First-principles data

| Formula | Symmetry | System | Functional | Result |
|---|---|---|---|---|
| Hf-Pd-Au compound Hf2PdAu3 | P4mm, tetragonal | Ti_{Hf} (next to 9 Au and 1 Pd), 1 out of 8 | vdW-DF2 | DOS within ~0.4 eV of EF 0.418 states/eV per atom |
| D019 Mn3Ge | - | Co_{Ge}, 1 out of 6 | r2SCAN meta-GGA | DOS within ~0.4 eV of EF 0.675 states/eV per atom; spin polarisation of the electronic states near the Fermi level -32.77 %; maximum site-projected spin moment 3.380 μB |